crystal; theory; shortest C-Ta distance (adsorbate C, surface Ta) [Å]; longest C-H bond length in the adsorbate [Å]; largest C-C bond length inside the adsorbate [Å]
CH3C(CH)CH adsorbed on (10-11)-oriented ε-TaN terminated by nitrogen atoms; rev-vdW-DF2; 2.19; 1.10; 1.51